DFT results

| crystal | space group | system | method | remark | computed band gap Eg [eV] | lab value |
|---|---|---|---|---|---|---|
| RhNbO4(001) | P2/c | 5.1 Å thin film | HISS | - | 2.9 | - |
| Li3SbNi2O6(010) | C2/m | 4.5 Å thin film | HISS | - | 4.3 | - |
| InGaSSe2 | R3m | sheet, 2 layers | HSEsol | doubtful: the run may have ended in a false, metastable or unconverged electronic or spin state | 0.2 | - |
| In2O3 | R-3 | (11-20) surface, 8.3 Å film | DFT-LDA | - | 1.0 | bulk In2O3 (bixbyite, Ia-3): band gap 2.9 eV |
| NiBiTe(110) | Pmn2_1 | 12.7 Å thin film | rVV10 | - | 0.0 | - |
| RuCoNi2 | R-3m | - | PBEsol+DMFT | - | 0.0 | - |
| MgLaZnIn(110) | F-43m | 12.8 Å thin film | r²SCAN | - | 0.0 | - |
| LaCrOSe2(010) | C2/m | 3.9 Å thin film | HSE | doubtful | 0.6 | - |
| Y2CBr2 | R-3m | - | HSE06+D3 | - | 1.6 | - |
| Ba2AuP | - | (110) surface slab, around 8 Å in thickness, indices relative to the ordered structure's axes, outermost P exchanged for As | HISS | - | 0.7 | - |
| ZnCdMnNbO6 | P1 | - | HSE | - | 2.7 | - |
| Hg2Zn2SeTe3 | P3m1 | (11-20) surface, 10.9 Å film | EV93 | - | 1.1 | - |
| B4PAsBi2 | R3m | - | M08-HX | doubtful | 2.5 | - |
| GeO2(010) | Cc | 4.5 Å thin film | r²SCAN | - | 4.2 | bulk GeO2 (rutile, P42/mnm): optical gap 5.35 eV (direct-allowed transition) |
| CdBiS2Cl(110) | C2/m | 11.3 Å thin film | DFT-LDA | - | 1.9 | - |
| Ba4SnSi2Ge9 | Cm | - | r²SCAN | - | 0.0 | - |
| AgCu9(110) | Pmmm | 4.2 Å thin film | WC | - | 0.0 | - |
| NiSnO3 | R-3 | - | PBEsol+DMFT | - | 3.2 | - |
| B2PAs(110) | I-42d | 8.2 Å thin film | HSE | - | 1.3 | - |
| Hg3Se2Te | Cc | - | HSE | - | 0.0 | - |
| AgCdGaSe3 | Cc | - | GGA-PBEsol | - | 0.0 | - |
| Fe3Co4 | - | (001) surface slab, approx. thickness: 10 Å, orientation: {100} (parent cubic basis), substitution: Mn for outermost Co | HSE | - | 0.0 | - |
| LaAuGaAl2 | - | (100) surface slab, ~9 Å thick ({100} of the parent tetragonal lattice) | HSE | - | 0.0 | - |
| Zr2SSe3 | Pmn21 | - | HSEsol | - | 1.1 | - |